Q: What does r²SCAN+U give for Ce₂O₄SeSi [Pbcm]?
A: The shear modulus is 51.8 GPa, the Young's modulus is 134 GPa, the Poisson ratio is 0.29, the density is 5.90 g/cm³, the hydrostatic bulk modulus is 105 GPa and the universal anisotropy index is 0.13.
In the lab, it shows a density of 6.01 g/cm³ (orthorhombic, single crystal, 153 K, X-ray).

Task: estimate the r²SCAN result for Al₃Ca₂Pt [R3̄m].
Answer: shear modulus 55.9 GPa, Young's modulus 137 GPa, Poisson ratio 0.22, density 5.00 g/cm³, hydrostatic bulk modulus 82.7 GPa and universal anisotropy index 0.07

Q: What does r²SCAN give for B₉BaNaO₁₅ [R3c]?
A: The shear modulus is 22.7 GPa, the Young's modulus is 59.0 GPa, the Poisson ratio is 0.30, the density is 2.66 g/cm³, the hydrostatic bulk modulus is 48.2 GPa and the universal anisotropy index is 2.5.

Task: estimate the r²SCAN result for Al₆TaZr [P4/mmm].
Answer: shear modulus 106 GPa, Young's modulus 247 GPa, Poisson ratio 0.17, density 5.45 g/cm³, hydrostatic bulk modulus 125 GPa and universal anisotropy index 0.29

Task: estimate the r²SCAN result for Ca3YGa4 [P4/mmm].
Answer: shear modulus 30.4 GPa, Young's modulus 75.2 GPa, Poisson ratio 0.24, density 4.25 g/cm³, hydrostatic bulk modulus 47.4 GPa and universal anisotropy index 1.9

Q: What does r²SCAN give for AlGaMg₂ [P4/mmm]?
A: The shear modulus is 33.8 GPa, the Young's modulus is 84.7 GPa, the Poisson ratio is 0.25, the density is 3.25 g/cm³, the hydrostatic bulk modulus is 57.1 GPa and the universal anisotropy index is 0.05.

Q: What does r²SCAN give for K3ScV2O8 [P-3m1]?
A: The shear modulus is 33.8 GPa, the Young's modulus is 84.5 GPa, the Poisson ratio is 0.25, the density is 3.06 g/cm³, the hydrostatic bulk modulus is 54.8 GPa and the universal anisotropy index is 1.5.

Task: estimate the r²SCAN result for Hf₃O₈Zr [P1].
Answer: shear modulus 115 GPa, Young's modulus 294 GPa, Poisson ratio 0.28, density 9.33 g/cm³, hydrostatic bulk modulus 218 GPa and universal anisotropy index 0.18

Task: estimate the r²SCAN result for Fe2As3P [Pm].
Answer: shear modulus 135 GPa, Young's modulus 315 GPa, Poisson ratio 0.17, density 7.07 g/cm³, hydrostatic bulk modulus 156 GPa and universal anisotropy index 0.41

Task: estimate the r²SCAN+rVV10 result for CaSr₂Te₄Y [P2/m].
Answer: shear modulus 27.6 GPa, Young's modulus 68.7 GPa, Poisson ratio 0.25, density 5.10 g/cm³, hydrostatic bulk modulus 45.0 GPa and universal anisotropy index 1.4

Task: estimate the r²SCAN+rVV10 result for La8IrAs3Te4 [R-3m].
Answer: shear modulus 32.9 GPa, Young's modulus 83.7 GPa, Poisson ratio 0.27, density 6.73 g/cm³, hydrostatic bulk modulus 60.7 GPa and universal anisotropy index 1.1

Task: estimate the r²SCAN+rVV10 result for ScTe5 [Cm].
Answer: shear modulus 17.9 GPa, Young's modulus 44.9 GPa, Poisson ratio 0.26, density 6.24 g/cm³, hydrostatic bulk modulus 29.6 GPa and universal anisotropy index 1.1

Q: What does r²SCAN give for W3P [I-42m]?
A: The shear modulus is 115 GPa, the Young's modulus is 307 GPa, the Poisson ratio is 0.33, the density is 16.6 g/cm³, the hydrostatic bulk modulus is 309 GPa and the universal anisotropy index is 0.13.

Q: What does r²SCAN+rVV10 give for BeCl₄InK [P2₁/m]?
A: The shear modulus is 7.8 GPa, the Young's modulus is 20.5 GPa, the Poisson ratio is 0.31, the density is 2.84 g/cm³, the hydrostatic bulk modulus is 17.3 GPa and the universal anisotropy index is 1.8.

Task: estimate the r²SCAN result for TiMoRh6 [P4/mmm].
Answer: shear modulus 164 GPa, Young's modulus 411 GPa, Poisson ratio 0.25, density 11.3 g/cm³, hydrostatic bulk modulus 275 GPa and universal anisotropy index 0.34

Q: What does r²SCAN give for CaAg4Sb2 [R-3m]?
A: The shear modulus is 14.7 GPa, the Young's modulus is 40.7 GPa, the Poisson ratio is 0.39, the density is 7.58 g/cm³, the hydrostatic bulk modulus is 57.5 GPa and the universal anisotropy index is 13.